Simulation summary

| Compound | Case | Functional | Remark | Dissociation energy at 0 K [eV] |
|---|---|---|---|---|
| gas-phase dissociation Hf(SiCl3)Cl3⁺ (rearranged) → HfCl3⁺ + SiCl3 | - | ωB97M-V//ωB97X-D3(BJ) | not checked against measurements | 1.95 |
| the gas-phase dissociation GeMe(NMe2)⁺ → Ge(NMe2) + CH3⁺ | - | ωB97M-V//ωB97X-D3(BJ) | not checked against measurements | 4.60 |
| GaFI2⁻(g) → GaI2⁻(g) + F(g) | - | ωB97M-V//ωB97X-D3(BJ) | not checked against measurements | 3.87 |
| the gas-phase dissociation NHBr2⁺ → NBr2⁺ + H | - | ωB97M-V//ωB97X-D3(BJ) | not checked against measurements | 3.99 |
| gas-phase dissociation PH2(OtBu)⁺ → PH2⁺ + OtBu | - | ωB97M-V//ωB97X-D3(BJ) | not checked against measurements | 4.66 |
| the gas-phase dissociation GaH2(NMe2)⁻ → GaH(NMe2) + H⁻ | - | ωB97M-V//ωB97X-D3(BJ) | not checked against measurements; the ion is at best metastable | 2.68 |
| gas-phase dissociation AlCl2(OSiMe3)⁻ → AlCl2⁻ + OSiMe3 | - | ωB97M-V//ωB97X-D3(BJ) | not checked against measurements | 4.24 |
| loss of neutral SH from V(SH)4⁻ to form V(SH)3⁻ in the gas phase | - | ωB97M-V//ωB97X-D3(BJ) | not checked against measurements; unsure, as CCSD(T) disagrees | 2.99 |
| the gas-phase dissociation TeOBr2⁺ → TeOBr⁺ + Br | - | ωB97M-V//ωB97X-D3(BJ) | not checked against measurements | 1.12 |
| FeF⁺ → Fe⁺ + F in the gas phase | - | ωB97M-V//ωB97X-D3(BJ) | not checked against measurements; a ground state's spin is unsure | 4.49 |
| gas-phase dissociation Mo(NtBu)Cl2⁻ → Mo(NtBu)Cl⁻ + Cl | - | ωB97M-V//ωB97X-D3(BJ) | not checked against measurements; a ground state's spin is unsure | 4.45 |
| the gas-phase dissociation Ru(PhEt)(chd)⁻ → Ru(PhEt)⁻ + chd | PhEt: ethylbenzene, chd: 1,3-cyclohexadiene | ωB97M-V//ωB97X-D3(BJ) | not checked against measurements; the ion is at best metastable | 2.57 |
| gas-phase dissociation InCl(NMe2)⁻ → In(NMe2)⁻ + Cl | - | ωB97M-V//ωB97X-D3(BJ) | not checked against measurements | 4.88 |
| breakup of free CHClI2⁻ (a cluster of weakly interacting fragments) into the CClI2⁻ anion and neutral H | - | ωB97M-V//ωB97X-D3(BJ) | not checked against measurements | 3.14 |
| loss of neutral NH2 from MoO2(NH2)⁻ to form MoO2⁻ in the gas phase | - | ωB97M-V//ωB97X-D3(BJ) | not checked against measurements | 3.81 |
| gas-phase dissociation ZnEt(NHMe)⁺ → ZnEt + NHMe⁺ (rearranged) | - | ωB97M-V//ωB97X-D3(BJ) | not checked against measurements | 1.35 |